Calculations on MgIrAl2 in Cmcm, No. 63 with DFT (r2SCAN) yield a CIE L* of 82, an a* value of 0.00, a b* value of 12 and a chroma C* of 12.
With DFT (r2SCAN), we obtain for Li6CaAmO6 in P-31c, No. 163 a m_e* of 12.00 m_0.
With DFT (r2SCAN), we obtain for Sr2Zn15In2 in R-3m, No. 166 a spectral reflectance R(λ) at 450 nm of 75 %, a spectral reflectance R(λ) at 550 nm of 73 %, a spectral reflectance R(λ) at 633 nm of 73 % and a spectral reflectance R(λ) at 650 nm of 72 %.
Calculations on LaRh2Zn2B in P4/mmm, No. 123 with DFT (r2SCAN) yield a cell volume per atom of 16.4 Å³ per atom.